PBEsol+DMFT run on FeNbGe (#62) finished: largest lasting moment of a d shell in the paramagnet = 0.393 μB, largest instantaneous moment of a d shell = 1.783 μB, mass enhancement of the quasiparticles = 1.421